Calculated properties

formula & symmetry & method & Fermi-level density of states [per eV per atom] \\
\hline
tetragonal Ca$_{2}$LaAu$_{2}$ & P4/mbm, no. 127 & DFT (r2SCAN) & 0.71 \\
LaMg$_{6}$Sc & P4/mmm & DFT (r2SCAN) & 0.94 \\
tetragonal MoCrSi$_{4}$ & P4/mmm, no. 123 & DFT (r2SCAN) & 0.060 \\
cubic Cu$_{2}$TiAl & Fm-3m, no. 225 & DFT (r2SCAN) & 0.40 \\